Computed values

Formula & Symmetry & Theory & Result \\
\hline
monoclinic Cs2RbBiCl6 & #14 & r²SCAN shifted to the HSE06 gap + spin-orbit coupling & long-wavelength refractive index 1.76; high-frequency dielectric constant 3.10; refractive index at 589 nm 1.81; long-wavelength birefringence 0.013; Δn(589 nm) 0.014; Abbe number (ν_d) 18 \\
cubic Fr2NaScI6 & #225 & r²SCAN+rVV10 shifted to the HSE06 gap & long-wavelength refractive index 1.96; high-frequency dielectric constant 3.86; refractive index at 589 nm 2.05; Abbe number (ν_d) 15; optical absorption edge at 1 μm⁻¹ (direct transitions only) 3.54 eV; calculated absorption edge offset above E_g 0.16 eV \\